DFT results

Calculations on TaWMo2 in P2/m with MACE-MPA-0 (machine-learned potential) yield a minimum optical phonon frequency ω_min at the Γ point (imaginary modes negative) of 136.8 cm^-1.

With EAM (force field), we obtain for the Cu-Al compound CuAl5 in P2/m a minimum optical phonon frequency ω_min at the Γ point (imaginary modes negative) of 98.08 cm^-1.

With PBEsol, we obtain for hafnium tantalum nitride (HfTaN2) in P-6m2 a minimum optical phonon frequency ω_min at the Γ point (imaginary modes negative) of 116.3 cm^-1, a phonon-limited basal-plane resistivity at 300 K of 30.73 μΩ·cm, a ρph(300 K) along c of 13.38 μΩ·cm, a total EPC strength λ of 0.418 and a mean free path of electrons at 300 K of 6.807 nm.

With r²SCAN, we obtain for hafnium vanadium nitride (HfV3N4) in P4/mmm a minimum optical phonon frequency ω_min at the Γ point (imaginary modes negative) of -139.9 cm^-1.